DFT results

Compound; Symmetry; Theory; Remark; Energy difference ΔE with respect to the octahedral 1T phase [meV atom⁻¹]
cubic titanium diselenide (TiSe₂); Pa-3; LDA; doubtful: it includes the strain energy of another functional's geometry; 289.7